Computed values

low-cristobalite SiO2(101) carrying 4.9 non-geminal silanols per nm², with 2.5 HCl per nm² added, one impact of a neutral 25 eV Ar atom, incident along the normal, on a line that passes 1.64 Å from O 0.3 Å below the top and 1.97 Å from H at the top, slab at 0 K, depths below the host's highest atom, negative above it; r2SCAN molecular dynamics (remark: one trajectory, not a mean); projectile depth in the 427.7 fs snapshot: -2.57 Å